First-principles data

[DFT (r2SCAN)] W3Pd2Si4 (C2/m, #12): volume = 14 A^3/atom
[DFT-PBEsol] ditantalum pentoxide (Pbam, #55): electron effective mass = 0.69 m0
[DFT-PBEsol] KSrZrNbO6 (F-43m) (remark: doubtful): hole conductivity effective mass (directional harmonic mean) = 1.376 m0
[DFT-PBEsol] AgCuAl (Imm2, #44): bulk modulus B = 129 GPa